First-principles data

[PET-OMat-S (machine-learned potential)] Zr2RbPCl6 (space group No. 123) (remark: without LO-TO splitting): top zone-centre optical mode = 290 1/cm
[PBE] Al2Ni2FeLu12 (space group No. 139): ΔH_f = -0.24 eV per atom